DFT results

formula  space group  functional  result
Bi17O43P5Pb5  Cm  DFT (r2SCAN)  electrons per atom (filled shells, Bi 6p) 1.4; band centre from the valence band top (filled shells, Bi 6p) -3.48 eV; electrons per atom (filled shells, P 3p) 1.1; band centre from the valence band top (filled shells, P 3p) -5.05 eV; electrons per atom (filled shells, O 2p) 5.0; band centre from the valence band top (filled shells, O 2p) -2.62 eV
C11H9FN2O2  P-1  r2SCAN+rVV10  energy of formation -0.27 eV/atom
AuS3Ta  Pnma  r2SCAN shifted to the HSE06 gap  refractive index at 589 nm (along a) 2.93; refractive index at 589 nm (along b) 3.16; refractive index at 589 nm (along c) 3.59
Ag4Al7Zn  P-3m1  DFT (r2SCAN)  resistivity times mean free path along worst axis 21.2 ×10⁻¹⁶ Ω m²
Ni4Y3  Cmcm  DFT (r2SCAN)  resistivity times mean free path along worst axis 53.8 ×10⁻¹⁶ Ω m²
Ba2Pd5As3  Ibam  DFT (r2SCAN)  states at the Fermi level 0.62 per eV per atom
ordered SrMg2.5Zn2.5  Pmmm  DFT (r2SCAN)  states at the Fermi level 0.44 per eV per atom
RbIrH2Cl8  P-1  r2SCAN+rVV10  calculated band gap 0.23 eV
vanadium fluorophosphate  P-1  r2SCAN+U  mean Bader basin volume (V) 7.1 Å³; mean Bader basin volume (P) 2.7 Å³; mean Bader basin volume (O) 13.4 Å³; mean Bader basin volume (F) 13.5 Å³
ZrCo3P2  C2/m  DFT (r2SCAN)  magnetisation 0.13 T; spin polarisation at Fermi level 33 %
Al3IrNi2Zr3  P-62m  DFT (r2SCAN)  volume 16.5 Å³/atom
Fe4NbRh  F-43m  DFT (r2SCAN)  net moment 1.65 μB/atom
RbSnH3  Pnma  DFT (r2SCAN)  mean Bader charge (Rb) 0.83 e; mean Bader charge (Sn) 0.62 e; mean Bader charge (H) -0.48 e
Al3CrNa4O28P8  P1  r2SCAN+U  net moment 0.07 μB/atom
LuCu3Al2  Cmmm  DFT (r2SCAN)  field gradient Vzz (Lu) 9.53 ×10²¹ V/m²; field gradient's asymmetry (Lu) 0.27; quadrupole coupling size (Lu) 804 MHz; highest NQR line (Lu) 171 MHz; field gradient Vzz (Al) 0.88 ×10²¹ V/m²; field gradient's asymmetry (Al) 0.14
La4ZnGa2  R-3m  DFT (r2SCAN)  net moment 0.00 μB/atom
GaMo4Te4S4  F-43m  DFT (r2SCAN)  quadrupole coupling size (S) 9.01 MHz; highest NQR line (S) 4.53 MHz
Rb3La2YO6  C2/m  r2SCAN shifted to the HSE06 gap  refractive index at 589 nm (perpendicular to the ab plane) 1.82; refractive index at 589 nm (along a) 1.90; refractive index at 589 nm (along b) 1.90
Am2Cl8Fr  C2/m  r2SCAN+rVV10  energy of formation -2.20 eV/atom
LaMgRhGe2  I-4m2  DFT (r2SCAN)  interband ε2 (3 eV) 11; interband ε2 (5 eV) 11
CuHoPb  P6_3/mmc  DFT (r2SCAN)  colour CIELAB (L*) 76; colour CIELAB (a*) 7; colour CIELAB (b*) 9; colour CIELAB (C*) 11
Mg6RhAu5  Cmmm  DFT (r2SCAN)  electrons per atom (filled shells, Rh 4d) 9.0; band centre from the Fermi level (filled shells, Rh 4d) -1.91 eV; electrons per atom (filled shells, Au 5d) 9.8; band centre from the Fermi level (filled shells, Au 5d) -5.11 eV
La2MnCrO6  P21/c  r2SCAN+U  energy of formation -3.08 eV/atom
lithium zirconium chloride  P-31c  r2SCAN+rVV10  energy of formation -2.17 eV/atom
TaRhIrGa  I-4m2  DFT (r2SCAN)  states at the Fermi level 0.19 per eV per atom
KDySe2  R-3m  r2SCAN+rVV10 shifted to the HSE06 gap  refractive index at long wavelengths 2.27; electronic permittivity 5.17; refractive index at 589 nm 2.41; birefringence at long wavelengths 0.123; birefringence at 589 nm 0.168; Abbe number 12
FeLa3O6S3W  P6_3/m  hybrid DFT (HSE06)  calculated least direct gap 2.08 eV; calculated band gap with spin-orbit coupling 2.02 eV
Br6InPuTl2  P2_1/c  r2SCAN+U  sizes of spin moments (with spin-orbit coupling, Pu) 4.64 μB; net spin moment (with spin-orbit coupling) 4.85 μB per formula unit
Hf3NiRh2InAl2  Amm2  DFT (r2SCAN)  absorption of a small sphere in water (400 to 700 nm) 12 μm²/μm³; absorption of a small sphere in water (700 to 1350 nm) 4.2 μm²/μm³
CuPtSc  Cmcm  DFT (r2SCAN)  plasma frequency 4.73 eV; rms Fermi velocity 5.56 ×10⁵ m/s; resistivity times mean free path 13.4 ×10⁻¹⁶ Ω m²; lowest plasma frequency 3.28 eV; highest plasma frequency 6.05 eV; resistivity times mean free path along best axis 8.30 ×10⁻¹⁶ Ω m²
FGe4Na5Nd4O16  I-4  DFT (r2SCAN)  volume 13.8 Å³/atom
AuCuSe2Te2  P2/c  DFT (r2SCAN)  reflectance (450 nm) 46 %; reflectance (550 nm) 50 %; reflectance (633 nm) 52 %; reflectance (650 nm) 52 %